Computed values

At the r2SCAN+rVV10 level, K₂Cu₂ThSe₄ (space group #12) shows an electron effective mass of 0.80 electron masses. According to DFT (r2SCAN), Cs₄RbPu₃O₁₂ (space group #139) has an electron effective mass of 2.40 electron masses.